1. 1T-SnSSe, +1% biaxial strain in the (0001) plane: PBE+D3(BJ) strain normal to the (0001) plane -1.068 %
2. MgCdTe2 [P3m1], +1.5% biaxial strain in the (0001) plane: GGA-PBEsol strain normal to the (0001) plane -1.260 %
3. TaWSSe3 [P3m1, No. 156], +0.75% biaxial strain in the (0001) plane: PBE+D3(BJ) strain normal to the (0001) plane -0.196 %
4. Ti4AlN3 MAX phase, +2% biaxial strain in the (0001) plane: GGA-PBEsol strain normal to the (0001) plane -1.113 %
5. MgCdPI [P3m1, No. 156], -0.5% biaxial strain in the (0001) plane: PBE+D3(BJ) strain normal to the (0001) plane 0.265 %
6. GaAl2As3 [P3m1, No. 156], +1.5% biaxial strain in the (0001) plane: r²SCAN strain normal to the (0001) plane -0.675 %
7. Zr4TiN5 [R-3m], +0.5% biaxial strain in the (0001) plane: GGA-PBEsol strain normal to the (0001) plane -0.395 %
8. MoSiC2 [P63mc, No. 186], +2% biaxial strain in the (0001) plane: GGA-PBEsol strain normal to the (0001) plane -1.093 %
9. Ga8Se7S [P3m1, No. 156], -2.4% biaxial strain in the (0001) plane: PBE+D3(BJ) strain normal to the (0001) plane 1.465 %
10. CoNiSi4 [R-3m], -0.8% biaxial strain in the (0001) plane: GGA-PBEsol strain normal to the (0001) plane 0.523 %
11. GeSi5 [P3m1, No. 156], +1% biaxial strain in the (0001) plane: GGA-PBE strain normal to the (0001) plane -0.287 %
12. magnesium antimonide [P-3m1, No. 164], -0.75% biaxial strain in the (0001) plane: r²SCAN strain normal to the (0001) plane 0.369 %
13. ScIn2GaN4 [P3m1, No. 156], -2.4% biaxial strain in the (0001) plane: GGA-PBE strain normal to the (0001) plane 1.761 %
14. VSnS2Se2 [P3m1, No. 156], +1.5% biaxial strain in the (0001) plane: PBE+D3(BJ) strain normal to the (0001) plane -1.131 %
15. 3R-MoS2 [R3m], -0.75% biaxial strain in the (0001) plane: PBE+D3(BJ) strain normal to the (0001) plane 0.396 %
16. Fe4Ta2O9 [P-3c1, No. 165], -0.75% biaxial strain in the (0001) plane: GGA-PBE strain normal to the (0001) plane 0.781 %